Computed values

crystal; space group; method; formation energy from the elements [eV per atom]
strontium bismuth tantalum oxide (Sr2BiTaO6); Amm2; SevenNet-0 (machine-learned potential); -2.43